Computed values

[r2SCAN+rVV10] Au/2H-WS2 (adatom on a free-standing monolayer, εxx = εyy = +4%): lowest-energy charge state for a mid-gap Fermi level = 0.00 e
[dielectric-dependent range-separated hybrid r2SCAN] isolated aluminum adatom on an unsupported 2H-WSe2 monolayer: lowest-energy charge state for a mid-gap Fermi level = 1 e, q_max (stable charge states) = 1 e, stable charge state, min. = -1 e